DFT results

Task: estimate the transition-state theory on HSE06-D3(BJ)//r2SCAN+rVV10 result for chlorotrimethylsilane adsorbed on amorphous HfO2 with 6.7 OH per nm² (1.19 nm² cell, gas at 10 Pa) (remark: not checked against measurements; one patch of a glass that a learned potential made).
Answer: log10 of the equilibrium site occupancy (fraction of sites) by the intact molecule at 250 °C, neglecting reactions -3.1

Q: What does HSE06 on r2SCAN+rVV10 geometries give for tetragonal Hf$_{0.5}$Zr$_{0.5}$O$_2$:Ge (P42/nmc, Ge at 6.25% of cations) (in-plane cell vectors of the polar phase's (111) plane scaled by +1% biaxial strain, own orientation of lowest energy, one special quasi-random Hf$_{15}$Zr$_{15}$Ge$_2$O$_{64}$ cell) (remark: not checked against measurements; the tetragonal cell is distorted, and is tetragonal only on average)?
A: The calculated band gap E$_g$ (counting any defect levels) is 5.97 eV.

Q: What does r2SCAN with spin–orbit coupling + Boltzmann transport with a constant mean free path give for the Ta-Pt compound TaPt$_3$ [Pmmn, #59] (r²SCAN geometry, a < c < b setting) (remark: the same calculation in r2SCAN missed its lab check; so anisotropic that a polycrystal's value can lie far from the mean)?
A: The ordinary R$_H$ (B ∥ a, B → 0, 295 K) is 5.23 ×10⁻¹⁰ m³/C, the 295 K ordinary Hall coeff. (low field, B along b, − for electrons, + for holes) is 1.46 ×10⁻¹⁰ m³/C, the low-field ordinary R$_H$ (295 K, H ∥ c) is 1.78 ×10⁻¹⁰ m³/C and the direction-averaged ordinary low-field Hall coefficient R$_H$ at 295 K (negative for electrons) is 2.83 ×10⁻¹⁰ m³/C.

Task: estimate the HSE06 ΔSCF on r2SCAN geometries result for an O atom (of a hydroxyl; neighbours Zn at 1.97 Å (which has 4 O), Zn at 2.05 Å (4 O), In at 2.23 Å (6 O); H at 0.988 Å; 0.99 Å from the defect) at interstitial H (charge +1; as a hydroxyl; nearest metals In at 2.3 Å, Zn at 2.4 Å, Zn at 2.4 Å, Ga at 2.7 Å and In at 2.8 Å) in InGaZnO$_4$ quenched into the amorphous state at 3 K ps⁻¹ (remark: a learned potential made the glass; includes a lasting rearrangement of the glass; without the cell's charged background, about 0.2 eV higher per unit of positive charge).
Answer: O 1s core-level shift (CLS) from the mean O binding energy in the pristine film 1.23 eV

Task: estimate the ωB97M-V//r2SCAN+rVV10 result for MeSO3H adsorbed on β-Si3N4(0001) with 6.0 F and 6.0 NH per nm² (coverage 0.67 per nm², intact) (remark: not checked against measurements).
Answer: E$_{ads}$ (negative for stable adsorption) -0.75 eV

Q: What does rev-vdW-DF2 give for Mo((CH3)3CN)(N(CH3)2)2 adsorbed on Mo(111) (remark: this method missed its lab check)?
A: The E$_{form}$ using solid Mo and CH$_4$, NH$_3$ and H$_2$ gases as references is 2.65 eV.

Task: estimate the r2SCAN+rVV10 result for the etch step (*Si)SiH2(OH) + HCl(g) → *SiH + SiH2Cl(OH)(g) (HCl breaking the last Si-Si back bond) on slab of Si(111) whose top-layer atoms are each capped with one H (cell area 1.15 nm²).
Answer: zero-point contribution to the activation barrier measured from the adsorbed reactant -0.05 eV, ΔE$_{ZPE}$ of the transition state vs. separated reactants 0.00 eV, ΔZPE for reactant adsorption 0.05 eV and ZPVE term in ΔE$_r$ (sep. reactants → sep. products) 0.05 eV

Task: estimate the r2SCAN+rVV10//rev-vdW-DF2 result for the reaction CH* → C* + H* on N-terminated ε-TaN(10-11) (remark: not checked against measurements).
Answer: ΔE$_{rxn}$ (species adsorbed separately) 0.63 eV

Task: estimate the scalar-relativistic Hartree-Fock result for a free pair of neutral carbon and krypton atoms (for the lowest-energy unrestricted determinant found) (remark: unlike r2SCAN's).
Answer: excess of α over β electrons at an interatomic distance of 0.125 Å 4, excess of α over β electrons at an interatomic distance of 0.15 Å 4, excess of α over β electrons at an interatomic distance of 0.2 Å 4 and excess of α over β electrons at an interatomic distance of 0.25 Å 4

Q: What does harmonic transition-state theory on RPBE//rev-vdW-DF2 give for dissociation of adsorbed CCHCHC into 2 adsorbed CHC on Ru(10$\bar{1}$1)?
A: The log10 k$_f$(200 °C) in s⁻¹ is -1.7, the log10 k$_f$(300 °C) in s⁻¹ is 1.0, the log10 k$_f$(400 °C) in s⁻¹ is 2.9 and the log10 of the backward rate constant in site⁻¹ s⁻¹ at 300 °C and unit coverages is 1.1.

Q: What does r2SCAN+rVV10 give for a surface Ir atom (bonded to 9 Ir, and to N of the adsorbate; 1.2 Å below the adsorbate-free surface's top heavy atom) beside intact adsorbed N2H4 on (2×2)-O_fcc/Ir(111) at θ_O = 0.25 (θ = 0.98 nm⁻²)?
A: The minimum Ir–Ir bond length is 2.72 Å, the longest Ir–Ir bond is 2.75 Å and the distance from surface Ir to the bonded N atom of the adsorbate is 2.13 Å.

Q: What does PBEsol give for wurtzite ZnO with 25% Ca on the cation sublattice ((0001) layer biaxially strained by -3%, one Zn$_{36}$Ca$_{12}$O$_{48}$ quasirandom cell, no configurational averaging) (remark: not checked against measurements)?
A: The clamped static relative permittivity perpendicular to the c axis is 8.84 and the κ$_{33}$ (static, fixed strain) is 9.79.